Computed values

| compound | symmetry | system | theory | remark | result | lab value |
|---|---|---|---|---|---|---|
| (0001) hexagonal close-packed Rh surface | - | 10.8 Å thin film | PBEsol | - | work function Φ 5.3 eV | Rh (fcc, Fm-3m): work function = 4.8 eV (photoelectric) |
| HfSSe | P3m1 | atomically thin sheet, 2-layer | LDA | doubtful | ionization energy 5.8 eV | - |